ilmenite-type ZnTiO3 in R-3, Co substituting for Zn, 1 in 8 by PBEsol+U → cell spin magnetic moment 3 μ_B, largest on-site spin moment 2.647 μ_B
rhombohedral C<sub>2</sub>CuNZr<sub>4</sub> in R-3m, (11-20) facet, 4.9 Å slab by LDA (remark: doubtful: it includes the strain energy of another functional's geometry) → surface energy per unit area 2.78 J/m²
tetragonal MgPd<sub>6</sub>Ta in P4/mmm, substitutional Mn impurity at the Mg site (Mn<sub>Mg</sub>), 1 in every 4 substituted by r2SCAN → electronic DOS in a window of about ±0.4 eV centered on the Fermi energy 0.472 states/eV per atom, spin polarization near the Fermi level 2.73 %, cell spin magnetic moment 4.424 μ_B, largest on-site spin moment 4.350 μ_B
hexagonal CuGeSr in P-6m2, (11-20) facet, 6.2 Å slab by PBEsol → surface energy per unit area 1.02 J/m²
tetragonal AgAlCu<sub>2</sub> in P4mm, neutral Ag vacancy (V<sub>Ag</sub>), 32-atom simulation cell, with respect to the elemental phases by r2SCAN → ΔE<sub>f</sub> 0.98 eV
monoclinic Pb<sub>5</sub>S<sub>2</sub>SeTe<sub>2</sub> in C2/m by HSE06 → minimum distance between any two atoms 3.003 Å
SSe<sub>7</sub>Sn<sub>4</sub>, substitutional Sb impurity at the Se site (Sb<sub>Se</sub>) (site 7 of 7) in a sheet, 1 in every 21 substituted by MACE-MPA-0 (machine-learned potential) → substitution energy 1.36 eV
orthorhombic InSbSe<sub>3</sub> in Pnma, (100) facet, 10.1 Å slab by PBEsol → electron affinity (EA) 4.87 eV
monoclinic Ba<sub>2</sub>O<sub>13</sub>Ti<sub>6</sub> in C2/m, substitutional La impurity at the Ti site (La<sub>Ti</sub>) (site 3 of 3), 1 in every 12 substituted by vdW-DF-cx (remark: doubtful: it includes the strain energy of another functional's geometry) → substitution energy 0.52 eV
SrCuNiF6 in C2, neutral Cu interstitial, 27-atom cell by PBEsol → cell spin magnetic moment 8 μ_B, largest on-site spin moment 1.672 μ_B
TeO3 in R-3c, In substituting for Te, 1 in 8 by PBEsol → substitution energy 3.85 eV
AuGa in Pnma, Zn substituting for Ga, 1 in 16 by r2SCAN+rVV10 → electronic DOS in a window of about ±0.4 eV centered on the Fermi energy 0.247 states/eV per atom
hexagonal AsRh<sub>6</sub>Sn<sub>3</sub>Sr in P-6m2, neutral Sn vacancy (V<sub>Sn</sub>), 33-atom simulation cell, with respect to the elemental phases by PBEsol → ΔE<sub>f</sub> 3.68 eV
tetragonal Br<sub>2</sub>Cl<sub>4</sub>Rb<sub>2</sub>Ru in I4/mmm, (100) facet, 7.1 Å slab by r2SCAN → largest on-site spin moment 1.457 μ_B
tetragonal BaHo<sub>2</sub>O<sub>5</sub>Pd in P4/mbm by MS-B86bl → largest on-site spin moment 3.896 μ_B
Au<sub>4</sub>LaY, (101) film, about 10 Å thick, with silver in place of the outermost gold by TASK → vacuum work function 3.63 eV
hexagonal AlCo<sub>5</sub> in P-62m, (10-10) facet, 11.2 Å slab by HSE06 → computed bandgap 0.00 eV
zircon-type AsHoO<sub>4</sub>, (110) facet, 5.0 Å slab by HSE06 → largest on-site spin moment 3.945 μ_B
Ba3Zn2Ge4 in C2/m, (110) surface, 8.2 Å film by PET-OMat-S (machine-learned potential) → surface energy per unit area 0.54 J/m²
orthorhombic C<sub>2</sub>Ge<sub>3</sub> in Imm2 by PBEsol → formation enthalpy 0.48 eV per atom
monoclinic H<sub>2</sub>O<sub>5</sub>SZn in C2/c, neutral H vacancy (V<sub>H</sub>), 36-atom supercell by HSE06 → computed largest gap near E<sub>F</sub> 4.215 eV, computed occupied-unoccupied gap 2.063 eV, cell spin magnetic moment 1 μ_B, largest on-site spin moment 0.403 μ_B
tetragonal GeS<sub>2</sub>SiY<sub>4</sub> in I-4m2 by r2SCAN → formation enthalpy -1.70 eV per atom
trigonal Cd<sub>2</sub>MgTe<sub>3</sub> in P3m1 by HSE06 → computed largest gap near E<sub>F</sub> 1.875 eV, computed occupied-unoccupied gap 1.875 eV
Pb7S5Se2 in I4/mmm, neutral S vacancy (site 3 of 3), 28-atom cell, from the pure elements by PBEsol → ΔE<sub>f</sub> 2.12 eV